Simulation summary

VO (P$\bar{6}$2m, no. 189)
functional: r2SCAN+SOC
density of states N(E) averaged over approximately E$_F$ ± 0.2 eV: 0.765 states/eV per atom
maximum atom-resolved spin moment: 1.223 μ_B
largest single-atom μ$_{orb}$ (magnitude): 0.034 μ_B

Y$_2$Fe$_2$CSi$_2$ (C2/m, no. 12)
functional: mBEEF
density of states N(E) averaged over approximately E$_F$ ± 0.2 eV: 0.431 states/eV per atom

Sc2O (P-3m1)
functional: vdW-DF-cx
density of states N(E) averaged over approximately E$_F$ ± 0.2 eV: 0.925 states/eV per atom
average electron speed at the Fermi level: 2.410 10⁵ m/s

MoRh2Cu (Pmmm)
functional: r2SCAN
density of states N(E) averaged over approximately E$_F$ ± 0.2 eV: 0.574 states/eV per atom
average electron speed at the Fermi level: 5.584 10⁵ m/s
ħω_p (directional average): 6.332 eV
mean ρ$_0$ × λ over crystal directions: 7.702 10⁻¹⁶ Ω m²

LuAlSi (Cmcm, no. 63)
functional: PBEsol
density of states N(E) averaged over approximately E$_F$ ± 0.2 eV: 0.278 states/eV per atom
ħω_p (directional average): 4.385 eV
mean ρ$_0$ × λ over crystal directions: 18.22 10⁻¹⁶ Ω m²

WH (P6$_3$/mmc, no. 194), under biaxial strain of -1.5% in the (0001) plane
functional: LAK
density of states N(E) averaged over approximately E$_F$ ± 0.2 eV: 0.327 states/eV per atom
average electron speed at the Fermi level: 4.949 10⁵ m/s
strain energy: 8.045 meV atom⁻¹
mean in-plane stress (negative in compression): -8.368 GPa

HfAuAl (P6$_3$/mmc, no. 194)
functional: r2SCAN
density of states N(E) averaged over approximately E$_F$ ± 0.2 eV: 0.621 states/eV per atom

NbGa (Cmcm)
functional: LDA
density of states N(E) averaged over approximately E$_F$ ± 0.2 eV: 0.264 states/eV per atom
average electron speed at the Fermi level: 4.565 10⁵ m/s

AuAgCu$_2$ (P4/mmm, no. 123)
functional: r2SCAN
density of states N(E) averaged over approximately E$_F$ ± 0.2 eV: 0.254 states/eV per atom
average electron speed at the Fermi level: 9.332 10⁵ m/s
ħω_p (directional average): 8.151 eV
intraband plasma frequency ω$_p$ (E ∥ ab): 8.152 eV
free-carrier plasma energy in the c direction: 8.149 eV
mean ρ$_0$ × λ over crystal directions: 8.884 10⁻¹⁶ Ω m²

Cu2Au (Immm), on the lattice of Pd2Au
functional: HSE06
density of states N(E) averaged over approximately E$_F$ ± 0.2 eV: 0.240 states/eV per atom
average electron speed at the Fermi level: 11.79 10⁵ m/s

ScMo$_5$ (P4/mmm, no. 123)
functional: LDA
density of states N(E) averaged over approximately E$_F$ ± 0.2 eV: 0.768 states/eV per atom

TiTaWRu$_3$ (P3m1, no. 156)
functional: HSE06
density of states N(E) averaged over approximately E$_F$ ± 0.2 eV: 0.913 states/eV per atom

RhPtZnGa (Pmmm, no. 47)
functional: r2SCAN+D3(BJ)-ATM
density of states N(E) averaged over approximately E$_F$ ± 0.2 eV: 0.230 states/eV per atom

AgPdCuSn (I$\bar{4}$m2, no. 119)
functional: r2SCAN
density of states N(E) averaged over approximately E$_F$ ± 0.2 eV: 0.342 states/eV per atom
average electron speed at the Fermi level: 9.624 10⁵ m/s
ħω_p (directional average): 7.356 eV
intraband plasma frequency ω$_p$ (E ∥ ab): 7.165 eV
free-carrier plasma energy in the c direction: 7.723 eV
mean ρ$_0$ × λ over crystal directions: 9.123 10⁻¹⁶ Ω m²

Cu$_3$BiS$_4$ (I$\bar{4}$2m, no. 121), cell parameters taken from Cu$_3$SbS$_4$
functional: HSE06
density of states N(E) averaged over approximately E$_F$ ± 0.2 eV: 0.292 states/eV per atom

ε1-Cu3Ge (Pmmn), +0.75% biaxial strain in the (001) plane
functional: PBEsol
density of states N(E) averaged over approximately E$_F$ ± 0.2 eV: 0.271 states/eV per atom
strain energy: 0.678 meV atom⁻¹
mean in-plane stress (negative in compression): 1.315 GPa

Au$_3$Ag (Cmmm, no. 65)
functional: HSE06
density of states N(E) averaged over approximately E$_F$ ± 0.2 eV: 0.258 states/eV per atom
average electron speed at the Fermi level: 13.47 10⁵ m/s

Rh2AgCu3 (P4/mmm), on the lattice of Rh2AgZn3
functional: PBEsol
density of states N(E) averaged over approximately E$_F$ ± 0.2 eV: 1.055 states/eV per atom
spin polarization P close to the Fermi level: -16.20 %
maximum atom-resolved spin moment: 0.578 μ_B
ħω_p (directional average): 4.874 eV
intraband plasma frequency ω$_p$ (E ∥ ab): 5.017 eV
free-carrier plasma energy in the c direction: 4.575 eV

Co$_2$Fe$_3$ (C2/m, no. 12), under biaxial strain of +1.2% in the (001) plane
functional: r2SCAN
density of states N(E) averaged over approximately E$_F$ ± 0.2 eV: 0.438 states/eV per atom
spin polarization P close to the Fermi level: -38.68 %
maximum atom-resolved spin moment: 2.873 μ_B
strain energy: 4.255 meV atom⁻¹
mean in-plane stress (negative in compression): 4.887 GPa

CaPdZn$_6$ (P4/mmm, no. 123)
functional: r2SCAN
density of states N(E) averaged over approximately E$_F$ ± 0.2 eV: 0.430 states/eV per atom

In$_5$N$_4$As (I$\bar{4}$m2, no. 119)
functional: N12
density of states N(E) averaged over approximately E$_F$ ± 0.2 eV: 0.144 states/eV per atom

Zr$_2$PtSi$_2$ (Immm, no. 71)
functional: PBEsol
density of states N(E) averaged over approximately E$_F$ ± 0.2 eV: 0.554 states/eV per atom
G$_{VRH}$: 104.4 GPa
E$_{VRH}$: 261.9 GPa
ħω_p (directional average): 4.118 eV
mean ρ$_0$ × λ over crystal directions: 13.61 10⁻¹⁶ Ω m²
VRH Poisson's ratio: 0.254

LaYGa$_2$ (Amm2, no. 38)
functional: WC
density of states N(E) averaged over approximately E$_F$ ± 0.2 eV: 0.793 states/eV per atom
average electron speed at the Fermi level: 2.373 10⁵ m/s

CaZn$_2$In (Fm$\bar{3}$m, no. 225)
functional: r2SCAN
density of states N(E) averaged over approximately E$_F$ ± 0.2 eV: 0.302 states/eV per atom
ħω_p (directional average): 6.823 eV
mean ρ$_0$ × λ over crystal directions: 12.29 10⁻¹⁶ Ω m²